First-principles data

compound & case & method & length of the new Cl-Sc bond in the product [Å] \\
\hline
ScF$_{3}$(100) at its fivefold site & ligand transfer F* + CCl4 → Cl* + CFCl3, which hands Cl to a top Sc atom (originally bonded to 5 F), cell area 1.62 nm² & r²SCAN+rVV10 & 2.66 \\